Computed values

| Crystal | Space group | System | Theory | Remark | Result |
|---|---|---|---|---|---|
| sinoite (disilicon dinitride oxide) | - | +1.5% (010) biaxial strain | r2SCAN | - | calculated band gap 5.17 eV |
| GdCu9Sn4 | I4/mcm | - | PBE+U | - | volume 16.7 Å³ per atom |
| Ge3Si7 | R3m | - | GFN1-xTB (tight binding) | - | bulk modulus 81 GPa |
| In6TeS5 | - | sheet, -0.75% uniaxial strain along a shortest lattice vector | PBEsol | doubtful | electron affinity 4.42 eV |
| WSeTe | - | sheet, -2% biaxial strain in its plane | PBE | doubtful | electron affinity 3.83 eV |
| Y2AlN3 | I4/mmm | - | PBEsol | - | calculated band gap 0.37 eV |
| MgZn3O4 | Amm2 | - | PBE | doubtful | static permittivity 8.6 |
| ZnAl2GeO6 | P-6m2 | external pressure of 4.5 GPa | rev-vdW-DF2 | - | calculated band gap 0.00 eV |